SrAsF7 (P-1)
functional: r²SCAN
me* (8° from [01−1]): 0.91 m_0
me* (5° from [1−1−1]): 1.0 m_0
electron effective mass at 23° from the normal to the bc plane: 1.2 m_0

C21H15NO3 (P-1)
functional: r2SCAN + spin-orbit coupling
r2SCAN-calculated gap including spin-orbit effects: 2.14 eV

NbSbF10 (P-1)
functional: r2SCAN+rVV10
occupation n_4d per Nb atom: 2.2
barycentre of the filled part of the Nb 4d band referenced to the valence band edge Ev: -3.30 eV
occupation n_5s per Sb atom: 0.6
barycentre of the filled part of the Sb 5s band referenced to the valence band edge Ev: -6.93 eV
occupation n_5p per Sb atom: 0.8
barycentre of the filled part of the Sb 5p band referenced to the valence band edge Ev: -3.48 eV

Pd15YSb4 (P4/mmm)
functional: r²SCAN
interband part of Im ε(ω) at a photon energy of 0.5 eV: 72
interband part of Im ε(ω) at a photon energy of 0.75 eV: 44
interband part of Im ε(ω) at a photon energy of 1 eV: 31
interband part of Im ε(ω) at a photon energy of 1.25 eV: 23
interband part of Im ε(ω) at a photon energy of 1.5 eV: 30
interband part of Im ε(ω) at a photon energy of 2 eV: 29